{"compound": "NbTaC2", "space_group": "Pm, No. 6", "method": "PBEsol", "density of states within about 0.4 eV of the Fermi energy [states/eV per atom]": 0.431}
{"compound": "CuPt-ordered In2PAs", "space_group": "R3m", "system": "+3% biaxial strain in the (0001) plane, other dimensions held", "method": "PBE", "remark": "without LO-TO splitting", "ω_max(Γ) [cm-1]": 276}